Simulation summary

Q: What does DD-PBE0 on HSE06 geometries give for vanadium on the La site in hexagonal lanthanum(III) oxide (P$\bar{3}$m1) (charge +1, spin 1/2, about Cs symmetry, nucleus: La with 7 O at 2.37 to 2.72 Å, 3.97 Å from the atom with the most spin, mean of 2 alike) (remark: hardly checked against measurements for such a metal; the isotropic part lacks core polarization)?
A: The isotropic part of the ¹³⁹La hyperfine tensor is -2.64 MHz and the anisotropic ¹³⁹La hyperfine coupling constant b (A∥ = a + 2b) is -0.25 MHz.

Q: What does harmonic transition-state theory on rev-vdW-DF2 give for the reaction Hf(MeCp)2* → Hf(MeCp)* + (MeCp)* on Hf/N-terminated HfN(100) (remark: this method missed its lab check on barriers; only an estimate, as no saddle converged)?
A: The log10 k$_f$(200 °C) in s⁻¹ is 5.9, the log10 k$_f$(300 °C) in s⁻¹ is 7.2, the log10 k$_f$(400 °C) in s⁻¹ is 8.1 and the log10 of the reverse rate constant in s⁻¹ at 300 °C, per site at unit coverages is 7.8.

Task: estimate the DFT-PBEsol result for the band of the N-H stretch of NH bonded to Al and Hf (one mode per cell) at the reacting site after the step N-H* + N-Hf(NH2)3* → (N)2Hf(NH2)2* + NH3 (earlier: HfCl4 binds at N-H and loses Cl as HCl, then NH3 replaces the grafted group's Cl with NH2, releasing HCl (three times)) on (NH$_2$ + H)/AlN(10$\bar{1}$0) at full coverage (one NH$_2$ atop each surface Al, one H atop each surface N) (cell area 0.9 nm²) (remark: the product may have lower forms).
Answer: mean length of the bonds involved in the stretch 1.022 Å

Task: estimate the G0W0@ωB97X-D3(BJ)//ωB97X-D3(BJ) result for gaseous SiF3(OtBu) (name: (tert-butoxy)trifluorosilane).
Answer: binding energy of the occupied level numbered 13 from the HOMO, degenerate sets counted once 17.3 eV, binding energy of the occupied level numbered 14 from the HOMO, degenerate sets counted once 18.2 eV and binding energy of the occupied level numbered 15 from the HOMO, degenerate sets counted once 19.4 eV